1. SnSi11 in No. 115: PBEsol elastic Debye temperature 533.5 K
2. GaBAs2 in P3m1: PBEsol elastic Debye temperature 421.4 K